[transition-state theory on optB88-vdW//r2SCAN+rVV10] amorphous Si3N4 film surface with NH2 and NH site densities of 4.3 and 4.3 nm⁻², respectively, reaction N-[C3H7Cl2Si]* + Hf(NMe2)4 → N-Hf(NMe2)3* + [C3H7Cl2Si]NMe2 (Hf(NMe2)4 = tetrakis(dimethylamido)hafnium) at a full inhibitor layer of trichloro(propyl)silane (bound by Si(nPr)Cl3 + H* → SiC3H7Cl2* + HCl; 2.6 per nm²), 10 Pa gas pressure, 1.16 nm² cell (remark: not checked against measurements; from a constrained structure, not a true saddle; its edge-sharing tetrahedra may be unusually reactive; one patch of a glass that a learned potential made; the final products' energy is unknown; the slab has a lower form; with estimated vibrations): log10 of the net rate per site in s⁻¹, ignoring competing reactions (150 °C) = -61.7, log10 of the net rate per site in s⁻¹, ignoring competing reactions (250 °C) = -51.2, log10 of the net rate per site in s⁻¹, ignoring competing reactions (350 °C) = -44.1
[transition-state theory on rev-vdW-DF2//r2SCAN+rVV10] TiN (100), bare, reaction Ru(dmbd)(CO)3 → Ru(CO)3* + dmbd* (Ru(dmbd)(CO)3 = tricarbonyl(2,3-dimethylbutadiene)ruthenium) at a full inhibitor layer of butylphosphonic acid (bound by BuPO3H2 → PC4H10O3* + ½ H2; 5.6 per nm²), 10 Pa gas pressure, 1.78 nm² cell (remark: not checked against measurements; a structure isn't fully relaxed; a surface atom is drawn up, over an unknown barrier; from a constrained structure, not a true saddle; its electronic state is in doubt; the final products' energy is unknown; the inhibitors move aside, over an unknown barrier; with estimated vibrations): log10 of the net rate per site in s⁻¹, ignoring competing reactions (150 °C) = -116.8, log10 of the net rate per site in s⁻¹, ignoring competing reactions (250 °C) = -95.1, log10 of the net rate per site in s⁻¹, ignoring competing reactions (350 °C) = -80.4
[transition-state theory on HSE06-D3(BJ)//r2SCAN+rVV10] a-SiO2 with a surface OH coverage of 4.1 per nm², reaction Ru(acac)2(CO)2 → Ru(acac)2(CO)* + CO (Ru(acac)2(CO)2 = bis(acetylacetonato)dicarbonylruthenium), 10 Pa gas pressure, 1.45 nm² cell (remark: r2SCAN+rVV10 missed its lab check on sticking probabilities; one patch of a glass that a learned potential made; the slab has a lower form; with estimated vibrations): log10 of the net rate per site in s⁻¹, ignoring competing reactions (150 °C) = -10.6, log10 of the net rate per site in s⁻¹, ignoring competing reactions (250 °C) = -9.3, log10 of the net rate per site in s⁻¹, ignoring competing reactions (350 °C) = -8.4, log10 of the net rate per site in s⁻¹, ignoring competing reactions (450 °C) = -7.8
[transition-state theory on rev-vdW-DF2//r2SCAN+rVV10] clean (001) surface of C54-type TiSi2, reaction Hf(NMe2)4 → C8H23HfN4* + H* (by C-H scission; Hf(NMe2)4 = tetrakis(dimethylamido)hafnium) at a full inhibitor layer of butanethiol (bound by BuSH → C4H9S* + H*; 5.1 per nm²), 10 Pa gas pressure, 1.57 nm² cell (remark: not checked against measurements; a higher saddle may lie on the way; a product has no bond to the surface, and might desorb; an unconfirmed saddle; the slab has a lower form; with estimated vibrations): log10 of the net rate per site in s⁻¹, ignoring competing reactions (150 °C) = -42.4, log10 of the net rate per site in s⁻¹, ignoring competing reactions (250 °C) = -35.7, log10 of the net rate per site in s⁻¹, ignoring competing reactions (350 °C) = -31.1
[transition-state theory on optB88-vdW//r2SCAN+rVV10] clean (110) surface of tungsten, reaction Hf(MeCp)2Me(OMe) → C14H19HfO* + H* (by C-H scission; Hf(MeCp)2Me(OMe) = methoxo(methyl)bis(methylcyclopentadienyl)hafnium) at a full inhibitor layer of 3-hexyne (bound by hexyne → C6H9* + ½ H2; 3.4 per nm²), less one molecule per cell,, 10 Pa gas pressure, 1.48 nm² cell (remark: not checked against measurements; an unconfirmed saddle; assumes that the H is carried off; with estimated vibrations): log10 of the net rate per site in s⁻¹, ignoring competing reactions (150 °C) = -3.4, log10 of the net rate per site in s⁻¹, ignoring competing reactions (250 °C) = -3.6, log10 of the net rate per site in s⁻¹, ignoring competing reactions (350 °C) = -3.6
[transition-state theory on r2SCAN+rVV10] clean (0001) surface of ruthenium, reaction HfCpCl3 → Hf(C5H5)Cl2* + Cl* (HfCpCl3 = trichloro(cyclopentadienyl)hafnium) at a full inhibitor layer of bis(dimethylamino)dimethylsilane (bound by SiMe2(NMe2)2 → SiC6H17N2* + ½ H2; 1.9 per nm²), 10 Pa gas pressure, 1.57 nm² cell (remark: not checked against measurements; from a constrained structure, not a true saddle; the inhibitors move aside, over an unknown barrier; the top may be a constrained point on the way into the layer; with estimated vibrations): log10 of the net rate per site in s⁻¹, ignoring competing reactions (150 °C) = -7.1, log10 of the net rate per site in s⁻¹, ignoring competing reactions (250 °C) = -6.0, log10 of the net rate per site in s⁻¹, ignoring competing reactions (350 °C) = -5.5
[transition-state theory on optB88-vdW//r2SCAN+rVV10] wurtzite CoO(0001) with 5.7 bridging OH per nm² (a model of cobalt's native oxide), reaction BuPO3H2 → O2P(OH)Bu* + H* (by O-H scission; BuPO3H2 = butylphosphonic acid), 1.40 nm² cell, gas at 10 Pa (remark: r2SCAN+rVV10 missed its lab check on sticking probabilities; an upper limit; no saddle was found; this method nearly closes the oxide's gap): log10 of the net rate per site in s⁻¹, ignoring competing reactions (150 °C) = 4.3, log10 of the net rate per site in s⁻¹, ignoring competing reactions (250 °C) = 4.3, log10 of the net rate per site in s⁻¹, ignoring competing reactions (350 °C) = 4.2, log10 of the net rate per site in s⁻¹, ignoring competing reactions (450 °C) = 2.9
[transition-state theory on optB88-vdW//r2SCAN+rVV10] Si(100)-(2×1), with one H on each dimer atom, reaction Si-H* + GeCl4 → Si-Cl* + GeHCl3, 1.18 nm² cell, gas at 10 Pa (remark: r2SCAN+rVV10 missed its lab check on sticking probabilities): log10 of the net rate per site in s⁻¹, ignoring competing reactions (150 °C) = -9.3, log10 of the net rate per site in s⁻¹, ignoring competing reactions (250 °C) = -7.4, log10 of the net rate per site in s⁻¹, ignoring competing reactions (350 °C) = -6.1, log10 of the net rate per site in s⁻¹, ignoring competing reactions (450 °C) = -5.1
[transition-state theory on r2SCAN+rVV10] a-Al2O3 with a surface OH coverage of 7.2 per nm², reaction O-H* + MoCp2H2 → O-MoH2(C5H5)* + CpH (MoCp2H2 = bis(cyclopentadienyl)dihydridomolybdenum), 10 Pa gas pressure, 1.11 nm² cell (remark: this method missed its lab check on sticking probabilities; one patch of a glass that a learned potential made; the slab has a lower form): log10 of the net rate per site in s⁻¹, ignoring competing reactions (150 °C) = -7.6, log10 of the net rate per site in s⁻¹, ignoring competing reactions (250 °C) = -6.3, log10 of the net rate per site in s⁻¹, ignoring competing reactions (350 °C) = -5.4, log10 of the net rate per site in s⁻¹, ignoring competing reactions (450 °C) = -4.8
[transition-state theory on rev-vdW-DF2//r2SCAN+rVV10] Cu2O(100) with 5.6 bridging OH per nm² (a model of copper's native oxide), reaction O-H* + HfCl4 → O-HfCl3* + HCl at a full inhibitor layer of (dimethylamino)trimethylsilane (bound by SiMe3(NMe2) + H* → SiC3H9* + C2H7N; 2.8 per nm²), less one molecule per cell,, 1.43 nm² cell, gas at 10 Pa (remark: not checked against measurements; with estimated vibrations): log10 of the net rate per site in s⁻¹, ignoring competing reactions (150 °C) = 0.4, log10 of the net rate per site in s⁻¹, ignoring competing reactions (250 °C) = 1.8, log10 of the net rate per site in s⁻¹, ignoring competing reactions (350 °C) = 1.4
[transition-state theory on optB88-vdW//r2SCAN+rVV10] bare Cu(111), reaction [C4H9O3P]H* + MoCl5 → [C4H9O3P]MoCl4* + HCl at a full inhibitor layer of butylphosphonic acid (bound by BuPO3H2 → PC4H10O3* + ½ H2; 5.4 per nm²), 1.48 nm² cell, gas at 10 Pa (remark: not checked against measurements; from a constrained structure, not a true saddle; the adsorbed precursor is ionized, so this holds only at about one per cell; the final products' energy is unknown; with estimated vibrations): log10 of the net rate per site in s⁻¹, ignoring competing reactions (250 °C) = -28.0, log10 of the net rate per site in s⁻¹, ignoring competing reactions (400 °C) = -21.8, log10 of the net rate per site in s⁻¹, ignoring competing reactions (550 °C) = -17.9
[transition-state theory on rev-vdW-DF2//r2SCAN+rVV10] clean (0001) surface of cobalt, reaction [C4H9S]* + Hf(NMe2)4 → NMe2* + [C4H9S]Hf(NMe2)3 (Hf(NMe2)4 = tetrakis(dimethylamido)hafnium) at a full inhibitor layer of butanethiol (bound by BuSH → C4H9S* + ½ H2; 6.1 per nm²), 10 Pa gas pressure, 1.47 nm² cell (remark: not checked against measurements; a surface atom is drawn up, over an unknown barrier; an inhibitor lifts off the surface, over an unknown barrier; from a constrained structure, not a true saddle; the final products' energy is unknown; with estimated vibrations): log10 of the net rate per site in s⁻¹, ignoring competing reactions (150 °C) = -58.1, log10 of the net rate per site in s⁻¹, ignoring competing reactions (250 °C) = -48.1, log10 of the net rate per site in s⁻¹, ignoring competing reactions (350 °C) = -41.2
[transition-state theory on rev-vdW-DF2//r2SCAN+rVV10] amorphous TiO2 with 4.1 OH per nm², reaction BuPO3H2* → BuPO3H2 at a full inhibitor layer of butylphosphonic acid (bound by BuPO3H2 + OH* → PC4H10O3* + H2O; 3.4 per nm²), 1.46 nm² cell (remark: r2SCAN+rVV10 missed its lab check on layers' densities and losses; from a constrained structure, not a true saddle; one patch of a glass that a learned potential made; the loss may only thin the layer; with estimated vibrations): log10 of the net rate per site in s⁻¹, ignoring competing reactions (150 °C) = -8.2, log10 of the net rate per site in s⁻¹, ignoring competing reactions (250 °C) = -2.5, log10 of the net rate per site in s⁻¹, ignoring competing reactions (350 °C) = 1.2, log10 of the net rate per site in s⁻¹, ignoring competing reactions (450 °C) = 4.0
[transition-state theory on rev-vdW-DF2//r2SCAN+rVV10] a-HfO2 with a surface OH coverage of 6.7 per nm², reaction O-H* + TiCl4 → O-TiCl3* + HCl, 10 Pa gas pressure, 1.19 nm² cell (remark: this method missed its lab check on sticking probabilities; includes a surface proton's move; one patch of a glass that a learned potential made; the adsorbed molecule has a nearly broken bond): log10 of the net rate per site in s⁻¹, ignoring competing reactions (150 °C) = 4.2, log10 of the net rate per site in s⁻¹, ignoring competing reactions (250 °C) = 4.2, log10 of the net rate per site in s⁻¹, ignoring competing reactions (350 °C) = 4.2, log10 of the net rate per site in s⁻¹, ignoring competing reactions (450 °C) = 4.1
[transition-state theory on optB88-vdW//r2SCAN+rVV10] clean (110) surface of molybdenum, reaction HfCl4 → HfCl3* + Cl* at a full inhibitor layer of pyridine (bound by pyridine → C5H4N* + ½ H2; 4.6 per nm²), 10 Pa gas pressure, 1.54 nm² cell (remark: not checked against measurements; other bonds change too; the product can fall back, so it assumes a further step that takes 1 s; with estimated vibrations): log10 of the net rate per site in s⁻¹, ignoring competing reactions (150 °C) = -12.4, log10 of the net rate per site in s⁻¹, ignoring competing reactions (250 °C) = -12.6, log10 of the net rate per site in s⁻¹, ignoring competing reactions (350 °C) = -12.7